r²SCAN+rVV10 gives a surface Hf atom (bonded to 6 O, and to N of the adsorbate; 1.9 Å below the adsorbate-free surface's top heavy atom) beside the adsorbed product of the step O-H* + Sn(NMe2)4 → O-Sn(NMe2)3* + HNMe2 on HfO2(-111) (monoclinic, hydroxylated, 2.3 terminal OH + 2.3 bridging OH + 2.3 H2O per nm²) (adsorbate coverage of 0.76 per nm²) (remark: the product may have lower forms) a shortest bond length Hf-O of 2.05 Å, a longest bond length Hf-O of 2.21 Å and a bond length Hf-N (to the adsorbate) of 2.43 Å.